Simulation summary

We ran rev-vdW-DF2 on the reaction Hf(NH3)F2* → Hf(NH2)(HF)F* on Hf/N-terminated HfN(100) (remark: this method puts whole depositions too far uphill) and found that its reaction energy (each species adsorbed separately) is 1.41 eV.
We ran RPBE//rev-vdW-DF2 on the dissociation of adsorbed AlHCl into adsorbed AlCl and H on the Al/Ru-terminated RuAl(110) surface (remark: this method puts whole depositions too far uphill) and found that its reaction energy (each species adsorbed separately) is 0.09 eV.
We ran rev-vdW-DF2 on the reaction SiH4* → SiH3* + H* on Ir(111) precovered with 1.9 hfac per nm² (1.61 nm² cell, hfac: hexafluoroacetylacetonate) (remark: not checked against measurements; it may split as it lands; a bond is so stretched that an adsorbate may be little more than its pieces; an adsorbed state may be short-lived) and found that its reaction energy (each species adsorbed separately) is -1.78 eV.
When the formation of HCOO* and H* from HCOOH* on the Rh(211) slab with Cp preadsorbed at a surface density of 1.7 nm⁻² (slab cell with a surface area of 1.78 nm²) is calculated with optB88-vdW//rev-vdW-DF2 (remark: not checked against measurements; the search may have missed a lower arrangement of the layer), the reaction energy (each species adsorbed separately) is -0.94 eV.
We ran rev-vdW-DF2 on the splitting of AlH(CH3)* into AlH* and CH3* on the Ni2Al3(10-11) surface with aluminum as the outermost layer (remark: this method puts whole depositions too far uphill) and found that its reaction energy (each species adsorbed separately) is -0.13 eV.
When the elementary step cyclo[C(CH3)(SiI2)CHCHCHCH]* → (MeCp)* + SiI2* on Si-terminated (210) HfSi in the b < c < a axis convention is calculated with r2SCAN+rVV10//rev-vdW-DF2 (remark: not checked against measurements), the reaction energy (each species adsorbed separately) is -0.57 eV.
When the reaction HCOOH* → HCOO* + H* on Ru(0001) precovered with 1.3 hfac per nm² (1.59 nm² cell, hfac: hexafluoroacetylacetonate) is calculated with rev-vdW-DF2 (remark: not checked against measurements; an adsorbed state may be short-lived), the reaction energy (each species adsorbed separately) is -0.89 eV.
We ran RPBE//rev-vdW-DF2 on the reaction CH2CH* → CH2* + CH* on Al-terminated NiAl(100) (remark: not checked against measurements) and found that its reaction energy (each species adsorbed separately) is -0.56 eV.